Simulation summary

Task: estimate the r²SCAN result for PtLaGe₂Si (space group I4mm, tetragonal).
Answer: c-axis resistivity scaling figure of merit (ρ_0λ) 40.28 10⁻¹⁶ Ω m²

Task: estimate the r²SCAN result for Ru₂W₂V₃Ta₅ (space group I4mm, tetragonal).
Answer: electronic density of states near the Fermi level (within about 0.4 eV) 0.624 states/eV per atom, max. Γ phonon freq. (computed cell) 284.9 cm⁻¹ and formation energy referenced to the P4/mmm phases of Ta₄WRu and V₄WRu 45.37 meV atom⁻¹

Task: estimate the HSE06 result for Rh₂TiHfBa₂As₄ (space group C222, orthorhombic).
Answer: electronic density of states near the Fermi level (within about 0.2 eV) 0.321 states/eV per atom

Task: estimate the GGA-PBEsol result for Mg6La4CuAg (space group Fmm2).
Answer: compression modulus 40 GPa

Task: estimate the HSE06 result for Ag₂Ti (space group Cmcm, orthorhombic) (remark: not the ground state).
Answer: electronic density of states near the Fermi level (within about 0.2 eV) 0.352 states/eV per atom, spin polarization near the Fermi level 15.41 % and max. atomic spin moment m_s 0.740 μ_B

Q: What does GGA-PBEsol give for MgHgZnS3 (space group Cm) (remark: doubtful)?
A: The total (electronic + ionic) dielectric constant is 10.8.

Task: estimate the r²SCAN result for AlCoNi (space group Cmcm, orthorhombic).
Answer: electronic density of states near the Fermi level (within about 0.2 eV) 0.477 states/eV per atom, spin polarization near the Fermi level -33.36 %, VRH shear modulus G 84.90 GPa, E_VRH 220.2 GPa, max. atomic spin moment m_s 1.825 μ_B and Poisson's ratio (Hill) 0.296

Task: estimate the optPBE-vdW result for Al₂Rh₃Fe (space group P4/mmm, tetragonal).
Answer: lowest q = 0 optical phonon frequency ν_opt (minus sign if imaginary) 107.9 cm⁻¹

Task: estimate the GFN1-xTB (tight binding) result for In₃PAs₂ (space group Cmc2₁, orthorhombic).
Answer: compression modulus 58 GPa

Q: What does GGA-PBEsol give for ZnHgCd₂S₄ (space group P3m1, trigonal)?
A: The ΔH_f is -0.55 eV/atom.

Q: What does r²SCAN give for MoWSSe₃ (space group Pmn2₁, orthorhombic) (remark: doubtful: it includes the strain energy of another functional's geometry)?
A: The ΔH_f is -0.75 eV/atom.

Q: What does GGA-PBEsol give for Ag₂LaCd (space group R3̄m, rhombohedral) (remark: without LO-TO splitting)?
A: The maximum zone-center phonon frequency (no LO-TO splitting) is 141 cm⁻¹.